Calculated properties

When the reaction O-H* + MoO2Cl2 → O-MoO2Cl* + HCl at a full inhibitor layer of butyltrihydroxysilane (bound by Si(nBu)(OH)3 + H* → SiC4H11O2* + H2O; 2.8 per nm²), less one molecule per cell, on amorphous SiO<sub>2</sub> surface with an OH density of 4.1 nm⁻² (1.45 nm² supercell) is calculated with r²SCAN+rVV10 (remark: one patch of a glass that a learned potential made; the slab has a lower form), the Bader charge of the reacting O atom at the transition state is -1.43 e, the Bader charge of the reacting H atom at the transition state is 0.51 e, the Bader charge of the reacting Mo atom at the transition state is 2.63 e and the Bader charge of the reacting Cl atom at the transition state is -0.54 e.